{"compound": "BaTi5O11", "space_group": "P2_1/c", "method": "r2SCAN", "net magnetic moment μ [μB per atom]": 0.00}
{"compound": "Li4V2O7", "space_group": "P2_12_12_1", "method": "r2SCAN", "net magnetic moment μ [μB per atom]": 0.00}
{"compound": "SrCa2CdS4", "space_group": "Cmmm", "method": "r2SCAN", "net magnetic moment μ [μB per atom]": 0.00}
{"compound": "ordered Rb0.5Li0.5Al4VO9", "space_group": "P-3m1", "method": "r2SCAN", "net magnetic moment μ [μB per atom]": 0.00}
{"compound": "PaOBr3", "space_group": "C2/m", "method": "r2SCAN+rVV10", "net magnetic moment μ [μB per atom]": 0.00}
{"compound": "KNiGe", "space_group": "P4/nmm", "method": "r2SCAN+rVV10", "net magnetic moment μ [μB per atom]": 0.00}
{"compound": "ScGeO3", "space_group": "P-31m", "method": "r2SCAN", "net magnetic moment μ [μB per atom]": 0.00}
{"compound": "ZnTe2", "space_group": "P-42_1m", "method": "r2SCAN+rVV10", "net magnetic moment μ [μB per atom]": 0.00}
{"compound": "Li4MoO5", "space_group": "I4", "method": "r2SCAN+U", "net magnetic moment μ [μB per atom]": 0.00}
{"compound": "HfSnB", "space_group": "P-3m1", "method": "r2SCAN", "net magnetic moment μ [μB per atom]": 0.00}
{"compound": "RuZn2H6", "space_group": "R-3", "method": "r2SCAN", "net magnetic moment μ [μB per atom]": 0.00}
{"compound": "CsAu", "space_group": "Pm-3m", "method": "r2SCAN+rVV10", "net magnetic moment μ [μB per atom]": 0.00}
{"compound": "Sc4SbSe2", "space_group": "Cmcm", "method": "r2SCAN", "net magnetic moment μ [μB per atom]": 0.00}
{"compound": "ZrTa2Si2C2", "space_group": "R-3m", "method": "r2SCAN", "net magnetic moment μ [μB per atom]": 0.00}
{"compound": "KLa3Te4", "space_group": "R-3m", "method": "r2SCAN+rVV10", "net magnetic moment μ [μB per atom]": 0.00}
{"compound": "In2Si5N8", "space_group": "Pmn2_1", "method": "r2SCAN", "net magnetic moment μ [μB per atom]": 0.00}
{"compound": "ZrNi6In2Ga4", "space_group": "P6/mmm", "method": "r2SCAN+rVV10", "net magnetic moment μ [μB per atom]": 0.04}
{"compound": "orthorhombic MgGeN2", "space_group": "Pna2_1", "method": "r2SCAN", "net magnetic moment μ [μB per atom]": 0.00}
{"compound": "LiCu2AsS4", "space_group": "I-4", "method": "HSE06", "net magnetic moment μ [μB per atom]": 0.00}
{"compound": "Cr2B2P", "space_group": "C2/m", "method": "r2SCAN", "net magnetic moment μ [μB per atom]": 0.00}
{"compound": "Pb2CdS3", "space_group": "P3m1", "method": "r2SCAN+rVV10", "net magnetic moment μ [μB per atom]": 0.00}
{"compound": "SrV11As8O35", "space_group": "P4", "method": "r2SCAN+U", "remark": "the magnetic order is undecided", "net magnetic moment μ [μB per atom]": 0.02}
{"compound": "Hf12Os9Au5", "space_group": "Cmmm", "method": "r2SCAN", "net magnetic moment μ [μB per atom]": 0.00}
{"compound": "Zr19N20", "space_group": "R-3m", "method": "r2SCAN", "net magnetic moment μ [μB per atom]": 0.00}